{"compound": "Cl8Li6Zn", "space_group": "Fm-3m, No. 225", "system": "neutral chlorine-site vacancy (V_Cl) (6-fold site), 30-atom host supercell, chemical potentials taken from the elemental phases", "method": "PBE", "remark": "doubtful: it includes the strain energy of another functional's geometry", "formation enthalpy [eV]": 4.65}
{"compound": "eta2-AlCu", "system": "neutral antisite copper on the aluminum sublattice (Cu_Al) (next to 5 Al and 6 Cu), Al-rich limit, 30-atom supercell", "method": "PBEsol+D3(BJ)", "remark": "doubtful: it includes the strain energy of another functional's geometry", "formation enthalpy [eV]": 1.05}
{"compound": "barium triselenide", "space_group": "P-421m, No. 113", "system": "neutral selenium-site vacancy (V_Se) (6-fold site), Se-rich limit, 32-atom supercell", "method": "PET-OMAD-S (machine-learned potential)", "formation enthalpy [eV]": 0.81}
{"compound": "AsGa2In2P3", "space_group": "R3m, No. 160", "system": "neutral arsenic-site vacancy (V_As), 32-atom host supercell, chemical potentials taken from the elemental phases", "method": "PBE", "formation enthalpy [eV]": 1.81}
{"compound": "HfZrSe2Te2", "space_group": "P3m1", "system": "neutral Hf vacancy, 24-atom cell, from the pure elements", "method": "r²SCAN+D3(BJ)", "remark": "doubtful: the cell, or its vacuum, may be too small for this result", "formation enthalpy [eV]": 5.24}
{"compound": "CuMg3O4", "space_group": "Pm-3m, No. 221", "system": "neutral oxygen-site vacancy (V_O) (next to 6 Mg), 32-atom host supercell, chemical potentials taken from the elemental phases", "method": "LDA", "formation enthalpy [eV]": 7.11}
{"compound": "AgAl3", "space_group": "P4/mmm, No. 123", "system": "neutral aluminum-site vacancy (V_Al) (next to 12 Al), -1% biaxial (001) strain, 32-atom supercell, Ag-rich conditions", "method": "TPSS", "remark": "doubtful: it includes the strain energy of another functional's geometry", "formation enthalpy [eV]": 1.13}
{"compound": "CuN2TlZr", "space_group": "P-4m2, No. 115", "system": "neutral zirconium interstitial (Zr_i), 40-atom host supercell, chemical potentials taken from the elemental phases", "method": "LDA", "remark": "doubtful: it includes the strain energy of another functional's geometry", "formation enthalpy [eV]": -3.34}